r2SCAN with HSE06 band edges gives the point defect Si_Ga in ordered In₀.₂₅Ga₀.₇₅N in #156 (Wyckoff position 1b (1/3, 2/3, 0.74), in equilibrium with the host's decomposition products) a formation energy with Fermi level in mid gap of -0.33 eV. r2SCAN with HSE06 band edges gives interstitial Hf in HfS2 in Fd-3m (in the growth that favours it most) (remark: Its formation energy is below zero at every Fermi level, so either the crystal takes up this defect in bulk, or a competing phase that would limit it isn't listed) a formation energy with Fermi level in mid gap of -2.90 eV. r2SCAN with HSE06 band edges predicts that the point defect Hᵢ in yttrium copper selenide (YCuSe₂) in #12 (at the allowed chemical potentials that minimize its formation energy) has a formation energy with Fermi level in mid gap of 1.86 eV. r2SCAN+rVV10 with HSE06 band edges predicts that the point defect Ti_Nb in potassium copper niobium selenide (KCu₂NbSe₄) in #40 (at the allowed chemical potentials that minimize its formation energy) has a formation energy with Fermi level in mid gap of -0.13 eV. r2SCAN with HSE06 band edges gives the point defect N_O in strontium gallium niobium oxide (Sr₂GaNbO₆) in #87 (crystallographic site 4e at (0, 0, 0.25), synthesis conditions most favoring the defect) a formation energy with Fermi level in mid gap of 1.68 eV. r2SCAN with HSE06 band edges gives Er on In's site in ZnInPS in R3m (in the growth that favours it most) a formation energy with Fermi level in mid gap of 1.54 eV. r2SCAN+rVV10 with HSE06 band edges gives the point defect N_Te in GST124 (GeSb₂Te₄) in #160 (3a site, fractional coordinates 0, 0, 0.44, growth limit where the defect forms most readily) a formation energy with Fermi level in mid gap of 2.51 eV. r2SCAN+rVV10 with HSE06 band edges predicts that the point defect V_Cl in β-thorium tetrachloride (at the allowed chemical potentials that minimize its formation energy) (remark: further charges may be stable) has a formation energy with Fermi level in mid gap of -0.54 eV. r2SCAN with HSE06 band edges gives the point defect Geᵢ in Sr₅Ge₂N₆ in #15 (in equilibrium with the competing phases the host would decompose into) (remark: further charges may be stable) a formation energy with Fermi level in mid gap of 3.38 eV. r2SCAN with HSE06 band edges gives the point defect Mg_Ge in zincblende Ge₀.₅Si₀.₅ (at the allowed chemical potentials that minimize its formation energy) a formation energy with Fermi level in mid gap of 2.90 eV. r2SCAN with HSE06 band edges predicts that the point defect Ho_Sr in strontium magnesium sulfide (SrMg₂S₃) in #164 (at the allowed chemical potentials that minimize its formation energy) (remark: further charges may be stable) has a formation energy with Fermi level in mid gap of -1.03 eV. r2SCAN with HSE06 band edges gives the point defect Al_Zn in B3 zinc oxide (at the allowed chemical potentials that minimize its formation energy) (remark: further charges may be stable) a formation energy with Fermi level in mid gap of -1.03 eV.